DFT results

Within r²SCAN+rVV10, AuInSb2 [No. 10] is found to have a field gradient Vzz (Au) of 24.2 ×10²¹ V/m², a field gradient's asymmetry (Au) of 0.44, a quadrupole coupling size (Au) of 320 MHz and a highest NQR line (Au) of 165 MHz. Within r²SCAN, 197Au Mössbauer spectroscopy of AuNi2PdSc4 [No. 166] is found to have a quadrupole splitting (Au) of -0.05 mm/s, a field gradient Vzz (Au) of -0.48 ×10²¹ V/m² and a field gradient's asymmetry (Au) of 0.00.